Computed values

Formula & System & Functional & Remark & C_Q(¹⁷O) [MHz] \\
\hline
underdense amorphous InGaZnO$_4$ of density 4.75 g/cm³ & O atom (bonded to 2 Ga and 1 Zn; 3.10 Å from the defect) at interstitial H (charge +1; as a hydroxyl; nearest metals Zn at 2.4 Å, Zn at 2.4 Å, Ga at 2.7 Å, In at 2.9 Å and Zn at 3.4 Å) & LAK on r²SCAN geometries & such values missed their lab check; a learned potential made the glass & 4.76 \\
amorphous In-Ga-Zn-O (In:Ga:Zn = 1:2:1) & O atom (bonded to 2 Ga and 2 Zn; 3.65 Å from the defect) at an O vacancy holding one H (charge -1; as H on metal; the missing O was bonded to 1 In, 2 Ga and 1 Zn; nearest metals Ga at 1.8 Å, In at 2.0 Å, In at 2.2 Å, Zn at 2.5 Å and In at 3.2 Å) & HSE06 on r²SCAN geometries & such values missed their lab check; a learned potential made the glass; the structure isn't a minimum in HSE06; metals trap two of the electrons, and in HSE06 such forms are almost never as stable as charge +1; the sign means little, as η is near 1 & 3.84 \\